{"compound": "the reaction cyclo[CCH2CH2CHCHCH2CH2CH]* + O* → cyclo[CCH2CH2CCHCH2CH2CH]* + OH* on Ir(211)", "method": "RPBE//rev-vdW-DF2", "activation barrier with respect to the separately adsorbed reactants [eV]": 1.81}